{"formula": "TaW5Mo6", "sg": "Immm", "xc": "SevenNet-l3i5 (machine-learned potential)", "lowest q = 0 optical phonon frequency ν_opt (minus sign if imaginary) [cm^-1]": 90.48}
{"formula": "CaNi4Sn6", "sg": "I-42m", "xc": "MACE-MPA-0 (machine-learned potential)", "lowest q = 0 optical phonon frequency ν_opt (minus sign if imaginary) [cm^-1]": 47.27}
{"formula": "CsK2CdF5", "sg": "Immm", "xc": "DFT-PBEsol", "lowest q = 0 optical phonon frequency ν_opt (minus sign if imaginary) [cm^-1]": 36.78}
{"formula": "IrRh2In3", "sg": "Cmmm", "xc": "DFT-PBEsol", "lowest q = 0 optical phonon frequency ν_opt (minus sign if imaginary) [cm^-1]": 82.59}